Simulation summary

[DFT-HSE06] Co2RhLa (R-3m): formation energy = -0.35 eV/atom
[DFT (LDA)] Co3RhRu2Ta2 (C2/m): formation energy = -0.27 eV/atom
[DFT-PBEsol] YZn2Ge (Amm2): formation energy = -0.45 eV/atom
[DFT-PBEsol] SnBeLi2S4 (I-4): formation energy = -0.98 eV/atom